DFT results

r2SCAN on HSE06 geometries gives Ir on Ti's site in tetragonal SrTiO3 [I4/mcm] (charge +2, spin 3/2, about C1 symmetry, nucleus: Sr with 12 O at 2.66 to 2.83 Å, 3.37 Å from the atom with the most spin) (remark: some of the distortion may be the host's own) a quadrupole coupling eQVzz/h of ⁸⁷Sr of 13.7 MHz and a net spin on the atom (in its Voronoi cell) of 0.004 electrons.